Simulation summary

Formula; Space group; Functional; Result
monoclinic AgRuSr2Zn6; C2/m, monoclinic; BEEF-vdW; mean density of states in a window of roughly ±0.2 eV centred on E_F 0.461 states/eV per atom
tetragonal ordered W0.5Mo0.5Pt; P4/mmm, tetragonal; HSE12s; "mean density of states in a window of roughly ±0.2 eV centred on E_F 0.523 states/eV per atom; mean Fermi velocity ⟨v_F⟩ 6.692 10⁵ m/s"